r²SCAN+rVV10 gives a wurtzite-phase Ga0.67Sc0.33N(0001) layer between two gold (111) contacts held at the same potential (tFE = 8 cation layers, ordered alloy (minority-cation zigzag chains), Au (fcc) strained to the FE, abrupt interfaces, single domain) (remark: not checked against measurements) an out-of-plane polarization at the film center normalized to the bulk value of 97 %.